Calculated properties

Fe2VTi (P4/mmm, No. 123), +1% equibiaxial strain in (001) by MACE-MPA-0 (machine-learned potential) → strain energy 1.956 meV/atom, mean in-plane stress σ_∥ (positive = tensile) 2.535 GPa
BaNCSCl (P2_1/m, No. 11), ε_[010] = -1.5%, uniaxial by PET-OMat-S+D3(BJ) (machine-learned potential) → strain energy 0.549 meV/atom, longitudinal stress in uniaxial tension (+) or compression (−) -0.486 GPa